Computed values

DFT (r2SCAN) gives Ru2Cu2Zn3Cd (Fmmm) (+2% biaxial strain in the (001) plane) a longest Zn–X distance (X = first-shell neighbor) of 2.847 Å and a relative change in the (001) interplanar spacing of -1.825 %.
optB86b-vdW gives MgAlInSe4 (Imma) an enthalpy of mixing ΔH_mix from the Fd-3m end members MgAl2Se4 and MgIn2Se4 of 12.36 meV/atom.
SevenNet-0+D3(BJ) (machine-learned potential) gives Bi3SbS4Br4 (P1) (+1.2% biaxial strain in the (100) plane) an E(ε) − E(0) of 1.057 meV/atom and a mean in-plane stress σ_∥ (positive = tensile) of 0.508 GPa.
hybrid DFT (HSE06) gives zirconium germanate (Cmmm) an E_f of -2.6 eV/atom.